Calculated properties

We ran r²SCAN ΔSCF on r²SCAN+rVV10 geometries on a Cl atom (bonded to Ti; Cl-Ti 2.24 Å) of intact adsorbed TiCl4 on clean CoSi2(111) with the surface stacking sequence Si/Co/Si (coverage 0.91 per nm²) (remark: not checked against measurements; at best metastable, as a reacted form is lower) and found that its ΔBE(Cl 2p3/2) vs. Cl bonded to Ti in TiCl4(g) (adsorbate-free surface work function Φ added) is -2.88 eV, its Cl 2p3/2 initial-state shift vs. Ti-bound Cl in TiCl4(g), adsorbate-free surface work function added is -0.69 eV and its final-state effect on the Cl 2p3/2 core-electron binding energy shift from Cl bonded to Ti in gaseous TiCl4, with energy scales aligned by adding the adsorbate-free surface's work function is -2.19 eV.
We ran RPBE ΔSCF on r²SCAN+rVV10 geometries on a Cl atom (bonded to Mo, and to 2 Co of the surface) of intact adsorbed MoO2Cl2 on bare Co(0001) (coverage 1.19 per nm²) (remark: not checked against measurements; partly dissociated, with a bond stretched by over 18%; at best metastable, as a reacted form is lower) and found that its ΔBE(Cl 2p3/2) vs. Cl bonded to Mo in MoO2Cl2(g) (adsorbate-free surface work function Φ added) is -2.94 eV.
When a Cl atom (in Cl3MoO; bonded to Mo, and to Cu of the surface) of reacted MoOCl4 (split into Cl3MoO (on Cu) and Cl (on Cu)) on bare Cu(111) (coverage 1.14 per nm²) is calculated with PBEsol ΔSCF on r²SCAN+rVV10 geometries (remark: not checked against measurements; other products may be lower), the ΔBE(Cl 2p3/2) vs. Cl bonded to Mo in MoOCl4(g) (adsorbate-free surface work function Φ added) is -2.43 eV.
When a Cl atom (in Cl2Si; bonded to Si; one of 2 alike) of reacted SiCl2 (turned into Cl2HOSi (with OH from the slab, on Si)) on silanol-terminated SiO2 (α-cristobalite, (101) face) with 4.9 single ≡Si–OH sites per nm² (coverage 0.61 per nm²) is calculated with HSE06 ΔSCF on r²SCAN+rVV10 geometries (remark: not checked against measurements; other products may be lower), the Cl 2p3/2 BE shift (reference: Cl attached to Si in SiCl2 vapor) is -0.52 eV.
When a Cl atom (bonded to Ti, and to Al of the surface; Cl-Ti 2.47 Å, Cl-surface Al 2.27 Å) of intact adsorbed TiCl4 on bare (0001) surface of α-Al2O3 (coverage 0.73 per nm²) is calculated with HSE06 ΔSCF on r²SCAN+rVV10 geometries (remark: not checked against measurements; partly dissociated, with a bond stretched by over 18%), the Cl 2p3/2 BE shift (reference: Cl attached to Ti in TiCl4 vapor) is -1.17 eV.
When a Cl atom (bonded to Hf, and to Hf of the surface; one of 2 alike) of intact adsorbed HfCl4 on HfO2(-111) (monoclinic, clean surface) (coverage 0.76 per nm²) is calculated with r²SCAN ΔSCF on r²SCAN+rVV10 geometries (remark: not checked against measurements; partly dissociated, with a bond stretched by over 18%), the Cl 2p3/2 BE shift (reference: Cl attached to Hf in HfCl4 vapor) is -2.35 eV, the initial-state part of BE(Cl 2p3/2) − BE(2p3/2 of Hf-bonded Cl in HfCl4 gas) is -1.09 eV and the Cl 2p3/2 final-state shift (screening part only) vs. Hf-bonded Cl in HfCl4(g) is -1.26 eV.
When a Cl atom (in Cl2MoO; bonded to Mo; one of 2 alike) of the adsorbed product of the step MoO2Cl2 → MoOCl2* + O* on adsorbate-free Pt(111) (coverage 0.94 per nm²) is calculated with RPBE ΔSCF on r²SCAN+rVV10 geometries (remark: not checked against measurements; the program warned about the relaxation's electronic state; the product may have lower forms), the ΔBE(Cl 2p3/2) vs. Cl bonded to Mo in MoO2Cl2(g) (adsorbate-free surface work function Φ added) is -2.94 eV.
We ran PBEsol ΔSCF on r²SCAN+rVV10 geometries on a Cl atom (bonded to Si; one of 2 alike) of intact adsorbed Si2Cl6 on bare Mo(110) (coverage 0.89 per nm²) (remark: not checked against measurements; at best metastable, as a reacted form is lower; a charge-transfer final state, so the main line may lie higher) and found that its ΔBE(Cl 2p3/2) vs. Cl bonded to Si in Si2Cl6(g) (adsorbate-free surface work function Φ added) is -1.28 eV.
We ran HSE06 ΔSCF on r²SCAN+rVV10 geometries on a Cl atom (in Cl3Si; bonded to Si, and to Si of the surface) of reacted SiCl4 (split into Cl3Si (on N and Si) and Cl (on Si)) on clean β-Si3N4(0001) surface (coverage 0.67 per nm²) (remark: not checked against measurements; the surface is metastable, as it has a lower form; other products may be lower) and found that its Cl 2p3/2 BE shift (reference: Cl attached to Si in SiCl4 vapor) is -0.07 eV.
When a Cl atom (in Cl2HSi; bonded to Si) of reacted SiHCl3 (split into Cl2HSi (on W) and Cl (on W)) on bare W(110) (coverage 0.88 per nm²) is calculated with PBEsol ΔSCF on r²SCAN+rVV10 geometries (remark: not checked against measurements; other products may be lower), the ΔBE(Cl 2p3/2) vs. Cl bonded to Si in SiHCl3(g) (adsorbate-free surface work function Φ added) is -2.66 eV.
We ran r²SCAN ΔSCF on r²SCAN+rVV10 geometries on a Cl atom (bonded to Hf; one of 4 alike) of intact adsorbed HfCl4 on AlN(10-10), with one F on each top Al and one H on each top N (coverage 1.08 per nm²) (remark: not checked against measurements) and found that its Cl 2p3/2 BE shift (reference: Cl attached to Hf in HfCl4 vapor) is -1.70 eV, its initial-state part of BE(Cl 2p3/2) − BE(2p3/2 of Hf-bonded Cl in HfCl4 gas) is -0.83 eV and its Cl 2p3/2 final-state shift (screening part only) vs. Hf-bonded Cl in HfCl4(g) is -0.87 eV.
We ran HSE06 ΔSCF on r²SCAN+rVV10 geometries on a Cl atom (in Cl3Si; bonded to Si; one of 3 alike) of reacted SiCl4 (split into Cl3Si (on Si) and Cl (on Si)) on pristine p(2×2)-reconstructed Si(100) with buckled dimers (coverage 0.85 per nm²) (remark: not checked against measurements; other products may be lower) and found that its Cl 2p3/2 BE shift (reference: Cl attached to Si in SiCl4 vapor) is -1.92 eV.
We ran r²SCAN ΔSCF on r²SCAN+rVV10 geometries on a Cl atom (bonded to Si, and to Ti of the surface; Cl-Si 2.24 Å, Cl-surface Ti 2.62 Å; one of 2 alike) of intact adsorbed Si2Cl6 on clean (100) surface of TiN (coverage 0.86 per nm²) (remark: not checked against measurements; partly dissociated, with a bond stretched by over 18%) and found that its ΔBE(Cl 2p3/2) vs. Cl bonded to Si in Si2Cl6(g) (adsorbate-free surface work function Φ added) is -4.32 eV, its Cl 2p3/2 initial-state shift vs. Si-bound Cl in Si2Cl6(g), adsorbate-free surface work function added is -1.93 eV and its final-state effect on the Cl 2p3/2 core-electron binding energy shift from Cl bonded to Si in gaseous Si2Cl6, with energy scales aligned by adding the adsorbate-free surface's work function is -2.39 eV.
When a Cl atom (bonded to Si; one of 2 alike) of intact adsorbed SiCl4 on MgO(111) (hydroxylated, bridging OH: 13.1 nm⁻²) (coverage 1.09 per nm²) is calculated with PBEsol ΔSCF on r²SCAN+rVV10 geometries (remark: not checked against measurements; a bond of the surface opens), the Cl 2p3/2 BE shift (reference: Cl attached to Si in SiCl4 vapor) is -4.39 eV.
We ran RPBE ΔSCF on r²SCAN+rVV10 geometries on a Cl atom (in AlCl2; bonded to Al, and to Ru of the surface) of reacted AlCl3 (split into AlCl2 (on Ru) and Cl (on Al and Ru)) on bare RuAl(110) (coverage 1.00 per nm²) (remark: not checked against measurements; other products may be lower) and found that its ΔBE(Cl 2p3/2) vs. Cl bonded to Al in AlCl3(g) (adsorbate-free surface work function Φ added) is -3.04 eV.
We ran r²SCAN ΔSCF on r²SCAN+rVV10 geometries on a Cl atom (bonded to Al) of intact adsorbed AlMeCl2 on adsorbate-free Rh(111) (coverage 1.01 per nm²) (remark: not checked against measurements) and found that its core-level Cl 2p3/2 binding-energy shift (relative to Cl bonded to Al in gaseous AlMeCl2, after adding the adsorbate-free surface's work function) is -2.43 eV, its initial-state part of the Cl 2p3/2 shift (relative to Cl bonded to Al in gaseous AlMeCl2, after adding the adsorbate-free surface's work function) is -0.34 eV and its final-state (screening) part of the Cl 2p3/2 shift (relative to Cl bonded to Al in gaseous AlMeCl2, after adding the adsorbate-free surface's work function) is -2.09 eV.